Computed values

Calculations on a single ruthenium adatom at the Ag-substituted A step (square microfacet) of Ru(0001), Ag in every third edge site with transition-state theory on r2SCAN+rVV10 with PBEsol's prefactor (remark: this method missed its lab check on barriers; the adatom is metastable, as it's lower once it enters or rearranges the surface; the program warned about an electronic state; the slab's magnetism may be an artefact; the added element's arrangement is assumed) yield a rate per path of hopping on the terrace (25 °C) of 1.0 s⁻¹, a rate per path of hopping on the terrace (100 °C) of 330 s⁻¹, a rate per path of hopping on the terrace (250 °C) of 240000 s⁻¹ and a rate per path of hopping on the terrace (400 °C) of 9.4e+06 s⁻¹.